First-principles data

Task: estimate the r²SCAN result for YPt2In in P63/mmc.
Answer: heat of formation -1.07 eV/atom

Q: What does r²SCAN give for Nb<sub>4</sub>Fe<sub>4</sub>Si<sub>7</sub> in No. 139?
A: The heat of formation is -0.53 eV/atom.

Task: estimate the r²SCAN result for Li<sub>8</sub>Fe<sub>4</sub>O<sub>11</sub> in No. 1.
Answer: heat of formation -1.89 eV/atom

Task: estimate the r²SCAN result for InThO in No. 129.
Answer: heat of formation -2.17 eV/atom

Task: estimate the r2SCAN+rVV10 result for AgBiBr<sub>4</sub> in No. 13.
Answer: heat of formation -0.67 eV/atom

Q: What does HSE give for Li<sub>16</sub>MgFe<sub>8</sub>B<sub>7</sub>O<sub>32</sub> in No. 1?
A: The heat of formation is -2.13 eV/atom.

Task: estimate the r²SCAN result for fcc Ni.
Answer: heat of formation 0.00 eV/atom

Q: What does r²SCAN give for TaMn<sub>3</sub> in No. 156?
A: The heat of formation is -0.04 eV/atom.

Task: estimate the r2SCAN+U result for Tl<sub>2</sub>VO<sub>3</sub> in No. 36.
Answer: heat of formation -1.61 eV/atom

Q: What does r2SCAN+rVV10 give for Ag<sub>16</sub>RhSn<sub>7</sub>Te<sub>8</sub>S<sub>16</sub> in No. 1?
A: The heat of formation is -0.21 eV/atom.

Task: estimate the r²SCAN result for Zr<sub>4</sub>Cu<sub>2</sub>In<sub>5</sub> in No. 12.
Answer: heat of formation -0.28 eV/atom

Q: What does r²SCAN give for FeBe<sub>12</sub> in No. 139?
A: The heat of formation is -0.01 eV/atom.

Task: estimate the vdW-DF3-opt2 result for Ca<sub>4</sub>S<sub>3</sub> in No. 166.
Answer: heat of formation -1.95 eV/atom

Q: What does r2SCAN+rVV10 give for Rb<sub>2</sub>AgVSe<sub>4</sub> in No. 70?
A: The heat of formation is -1.01 eV/atom.

Q: What does r²SCAN give for Ti<sub>3</sub>GeC<sub>2</sub> in No. 194?
A: The heat of formation is -0.95 eV/atom.

Q: What does r²SCAN give for ordered ZnTe<sub>0.5</sub>Se<sub>0.5</sub> in No. 160?
A: The heat of formation is -0.68 eV/atom.